crystal, space group, case, theory, remark, result
Fm-3m TiN(100) on Pnma YF3(010), -, -, r2SCAN+rVV10, this method failed a lab check: work of separation, work of separation 0.461 J m⁻²
orthorhombic BiCuS2 (001)/cubic GaAs (100), -, -, r2SCAN+rVV10, -, work of separation 0.534 J m⁻²; shortest nearest-neighbor distance across the interface 2.33 Å; interface dipole -0.0386 eV
cubic BeTe (110)/orthorhombic PtF4 (110), -, -, r2SCAN+rVV10, -, work of separation 1.95 J m⁻²; shortest nearest-neighbor distance across the interface 1.43 Å; interface dipole -2.99 eV
Fm-3m Pd(111) on R-3m Sr3P2O8(0001), -, -, r2SCAN+rVV10 with HSE06 band edges, this method failed a lab check: a barrier's change between two metals on one substrate, n-type SBH 5.15 eV; p-type SBH 2.38 eV
Co (0001) on top of HfO2 (001) (baddeleyite structure), -, -, r2SCAN+rVV10, -, film–substrate separation 1.48 Å
BiCuOTe (bismuth copper oxytelluride), No. 129, (100) slab, r2SCAN+rVV10, -, specific surface energy 0.57 J m⁻²
Pb3Ti gate on a-ZrO2, -, -, r2SCAN, a learned potential made the glass, vacuum work function of the separated metal slab 3.71 eV; unrelaxed W_sep 1.01 J m⁻²
orthorhombic Ta3N5 (110) with a rhombohedral B6O (01-12) overlayer, -, -, r2SCAN+rVV10 with HSE06 band edges, -, barrier height for holes going from B6O to Ta3N5 0.537 eV; barrier height for electrons going from Ta3N5 to B6O 1.11 eV
antiperovskite AlCEr3, -, -, r2SCAN, -, modulus of elasticity in shear 75 GPa; elastic modulus (E) 176 GPa
MoTi gate on a-SiO2, -, -, r2SCAN, a learned potential made the glass, effective work function 3.86 eV; vacuum work function of the separated metal slab 3.61 eV; unrelaxed W_sep 2.85 J m⁻²
In0.375Ga0.625As0.6875Sb0.3125/In0.1875Al0.6875Ga0.125Sb on GaAs0.125Sb0.875(001), -, -, HSE06 with spin–orbit coupling, -, barrier height for electrons going from In0.375Ga0.625As0.6875Sb0.3125 to In0.1875Al0.6875Ga0.125Sb 1.02 eV; barrier height for holes going from In0.375Ga0.625As0.6875Sb0.3125 to In0.1875Al0.6875Ga0.125Sb -0.110 eV; theoretical energy gap of In0.375Ga0.625As0.6875Sb0.3125 0.257 eV; theoretical energy gap of In0.1875Al0.6875Ga0.125Sb 1.16 eV
Pd3Pt4Al, I4/mmm, -, r2SCAN, -, modulus of elasticity in shear 64 GPa